DFT (r2SCAN) run on Y2RhSi2 [C2/m] finished: rms displacement u_rms of Si along [100] at T = 298 K = 0.082 angstrom, b-axis RMS displacement of Si at 298 K = 0.069 angstrom, root mean square atomic displacement (Si, ∥ c, 298 K) = 0.074 angstrom